First-principles data

r²SCAN run on Ga₅Ag₄Ca₂ (space group Immm, orthorhombic) finished: real part of the dielectric constant at a wavelength of 633 nm = -10, imaginary part of the dielectric function at 633 nm = 19
r²SCAN run on SnIrTi (space group Pnma, orthorhombic) finished: real part of the dielectric constant at a wavelength of 633 nm = 10, imaginary part of the dielectric function at 633 nm = 26